{"compound": "AuLi", "space_group": "#198", "method": "r2SCAN", "crystal density [g/cm3]": 11.05, "mean nearest-neighbour distance [Å]": 2.597, "a [Å]": 4.967, "mean distance between the lithium site and the 7 closest atoms [Å]": 2.661}